Calculated properties

[hybrid DFT (HSE06)] TlPbVO5 (space group C2/c): computed least direct gap = 3.30 eV, computed band gap with spin-orbit coupling = 3.01 eV, computed least direct gap with spin-orbit coupling = 3.25 eV